| crystal | space group | system | functional | remark | result | expt. |
|---|---|---|---|---|---|---|
| trigonal TlCdSbBr₆ | P312 | - | MACE-MPA-0+D3(BJ) (machine-learned potential) | - | VRH shear modulus G 4.89 GPa; E_VRH 13.72 GPa; elastic modulus C11 40.10 GPa; elastic modulus C12 28.79 GPa; elastic modulus C13 20.96 GPa; elastic modulus C33 19.78 GPa | - |
| orthorhombic SrGaBi | Pnma | - | MACE-MPA-0 (machine-learned potential) | - | VRH shear modulus G 15.04 GPa; E_VRH 39.04 GPa; Hill-averaged Poisson ratio 0.298; longitudinal sound speed in the polycrystalline material 2.892 km/s; aggregate shear-wave velocity V_S 1.552 km/s; θ_D from the mean sound velocity 161.7 K | - |
| rhombohedral V₄Mo | R3̄m | - | PET-MAD-S 1.6 (machine-learned potential) | - | lowest zone-center optical phonon frequency (negative if imaginary) 183.3 cm^-1 | - |
| VMnFeAl | F-43m | (110) surface, 8.0 Å film | rev-vdW-DF2 | doubtful | DOS within ~0.2 eV of E_F 0.992 states/eV per atom; spin polarisation of the electronic states near the Fermi level -33.03 %; largest on-site spin moment 2.735 Bohr magnetons | - |
| rhombohedral Pd₃Se₂(0001) surface | R32 | thickness t = 10.4 Å | PET-OMat-S (machine-learned potential) | - | surface energy σ 0.85 J/m² | - |
| tetragonal Sr₄Au₂N | I4/mmm | neutral N vacancy, supercell of 35 atoms | HSE06 | - | DOS within ~0.4 eV of E_F 0.380 states/eV per atom | - |
| rhombohedral HfTa₃C₃ | R3m | W at the Ta position (site 3 of 3), 1 in every 12 substituted | r2SCAN+SOC | doubtful: it includes the strain energy of another functional's geometry | energy of substitution 0.73 eV | - |
| orthorhombic Ni₄Au₃Al | Fmmm | - | PBEsol+DMFT | - | highest long-lived on-site d-electron moment in the paramagnetic (PM) phase 0.163 Bohr magnetons; highest instantaneous on-site magnetic moment of the d electrons 0.987 Bohr magnetons; m*/m_band 1.679 | - |
| orthorhombic HfTiMo₂N₂ | Imma | - | MACE-MPA-0 (machine-learned potential) | - | formation energy per atom -1.12 eV per atom | - |
| CuAu-ordered CuInS₂ | - | Mo at the In position, 1 in every 8 substituted | HSE06 | - | calculated largest gap near E_F 0.807 eV; calculated highest occupied to lowest unoccupied eigenvalue gap 0.807 eV; cell spin magnetic moment 1 Bohr magnetons; largest on-site spin moment 0.712 Bohr magnetons | undoped CuInS2 (chalcopyrite, I-42d): band gap 1.5 eV (298 K) |
| hexagonal Mn₆BSiGe | P6̄ | - | SOGGA | - | DOS within ~0.4 eV of E_F 0.917 states/eV per atom; spin polarisation of the electronic states near the Fermi level 43.93 %; largest on-site spin moment 2.220 Bohr magnetons | - |
| Y2CSe | P63/mmc | Sb substituting for Se, 1 in 8 | PET-MAD-S 1.6 (machine-learned potential) | - | energy of substitution 3.25 eV | - |
| Zr4TaN4 | I4/m | (001) surface, 4.6 Å film | PBEsol | - | DOS within ~0.2 eV of E_F 0.473 states/eV per atom | - |
| triclinic Sn₃PtS₄Se₄ | P1 | neutral Se vacancy (site 1 of 4), pure-element reservoirs, 24-atom supercell | OFR2 | doubtful: it includes the strain energy of another functional's geometry | E_f 1.49 eV | - |
| cubic Zr₄CoNi₃Bi₄ | P4̄3m | - | vdW-DF3-opt2 | - | average volume per atom 20.0 A^3/atom | - |
| orthorhombic Yb₃Co | Pnma | - | PBEsol | - | average volume per atom 23.9 A^3/atom | - |
| hexagonal La₃ZrSb₅ | P6₃/mcm | neutral Sb vacancy (7-fold site), pure-element reservoirs, 36-atom supercell | r2SCAN+rVV10 | - | E_f 2.11 eV | - |
| orthorhombic FePtPdNi₅ | Pmmm | neutral Pt on the Pd site, supercell of 32 atoms | PBEsol | - | DOS within ~0.4 eV of E_F 1.203 states/eV per atom; spin polarisation of the electronic states near the Fermi level -48.00 %; cell spin magnetic moment 26.87 Bohr magnetons; largest on-site spin moment 2.957 Bohr magnetons | - |
| orthorhombic CsRbNiCl₅ | Imm2 | - | HSE06 | - | calculated bandgap energy 1.78 eV | - |
| SrCuO2 | Cmcm | Sc substituting for Sr, 1 in 8 | r2SCAN | - | energy of substitution -0.79 eV | - |
| trigonal BaSr₂Ca₄ | P3m1 | - | PBEsol | - | elastic modulus C33 35.09 GPa; elastic modulus C44 6.64 GPa; Hill-averaged Poisson ratio 0.280; longitudinal sound speed in the polycrystalline material 3.124 km/s; aggregate shear-wave velocity V_S 1.728 km/s; θ_D from the mean sound velocity 160.1 K | - |
| triclinic TiAlBr₅Cl | P1 | - | r2SCAN | - | average volume per atom 25.4 A^3/atom | - |
| wurtzite HgTe | - | - | r2SCAN | - | compression modulus 39 GPa | HgTe (F-43m): bulk modulus 47.59 GPa |
| Ta5Ga2C3 | R-3m | Cl substituting for C (site 2 of 2), 11.1% Cl | vdW-DF2 | - | DOS within ~0.4 eV of E_F 0.409 states/eV per atom | - |
| rhombohedral InGaZnO₄ | R3m | Nb at the In position, 1 in every 4 substituted | r2SCAN | - | energy of substitution -0.47 eV | - |
| orthorhombic La₅YIn₆(001) surface | Immm | thickness t = 8.2 Å | r2SCAN+D3(BJ)+SOC | - | DOS within ~0.2 eV of E_F 1.064 states/eV per atom | - |
| triclinic Na₃Cu₃P₂Se₈ | P1 | - | r2SCAN | - | average volume per atom 23.8 A^3/atom | - |
| TiVCrMn | F-43m | (110) surface, 8.2 Å film | PBEsol | - | surface energy σ 2.92 J/m² | - |
| tetragonal RuRhPt₂Al₄ | P4mm | neutral Al vacancy (next to 6 Al, 4 Pt and 4 Ru), supercell of 32 atoms | AM05 | - | DOS within ~0.4 eV of E_F 0.364 states/eV per atom | - |
| CaSc2O4 | Cmcm | Cd substituting for Ca, 1 in 6 | PBEsol | - | energy of substitution 4.35 eV | - |
| hexagonal Th₅Pb₄ | P6₃/mcm | Bi at the Pb position (8-fold site), 1 in every 16 substituted | PBEsol | - | DOS within ~0.4 eV of E_F 0.883 states/eV per atom | - |
| tetragonal Nb₂CrRu(110) surface | P4/mmm | thickness t = 6.6 Å | WC | - | magnetic moment per atom 0.35 μ_B/atom | - |